Task: estimate the HSE06 result for the point defect Fe_Si in β-SiC (3C polytype, charge +1, spin 1/2, about D2d symmetry, nucleus: Si with 4 C at 1.88 to 1.92 Å, 3.09 Å from the atom with the most spin, mean of 4 alike) (remark: the ground state is unsure; may be spin-contaminated; the isotropic part lacks core polarization).
Answer: smallest-magnitude principal value of the ²⁹Si hyperfine tensor -25.6 MHz, ²⁹Si A-tensor principal component of second-largest magnitude -26.5 MHz and largest-magnitude principal value of the ²⁹Si hyperfine tensor -32.5 MHz